## intermediate complex in the ligand exchange Rh(CH2CHCH2)(CO)2 + AlCl3 → RhCl(CO)2 + Al(CH2CHCH2)Cl2 in the gas phase, singlet, both breaking and forming bonds present
ωB97X-D3(BJ) results
entropy relative to the separated reactants at 298 K and 1 bar: -171.3 J/(mol K)
Hirshfeld fragment charge (first reactant): 0.26 e

## reaction Ni(tmeda)Cl2* → NiCl2* + tmeda* on Al/Ni-terminated NiAl(110), tmeda: tetramethylethylenediamine
harmonic transition-state theory on optB88-vdW//rev-vdW-DF2 results
remark: the same calculation in rev-vdW-DF2 missed its lab check on barriers; the path may rise further; only an estimate, as no saddle converged
log10 of the forward rate constant in s⁻¹ at 200 °C: 8.3
log10 of the forward rate constant in s⁻¹ at 300 °C: 9.2
log10 of the forward rate constant in s⁻¹ at 400 °C: 9.8
log10(k_rev/s⁻¹) at 300 °C, per site at unit coverages: 2.2
log10 of the reaction probability per gas-surface collision at 300 °C: 0.0

## MoO2Br2 adsorbed on Mo(321)
rev-vdW-DF2 results
remark: some starts fell apart, so it may be short-lived
adsorption zero-point energy difference, adsorbed minus free state: -0.01 eV
sum of net atomic Bader charges over the adsorbate: -2.17 e
ΔWF on adsorption, 1.11 nm² per adsorbate: 0.14 eV
highest unscaled harmonic adsorbate frequency ω_max: 529 cm^-1

## ZnGaInO4 in P2/m, complex of an oxygen-site vacancy and a lithium-for-zinc substitution, Ga and Zn ordered in rows, charge -1, on the O site with 1 Zn at 1.98 Å and 3 In at 2.15 to 2.17 Å, atom: Li with 4 O at 1.92 to 2.05 Å, part of the defect
r2SCAN meta-GGA results
remark: the vacancy's electrons may be shared out unevenly
ground-state q_Bader(Li): 0.86 e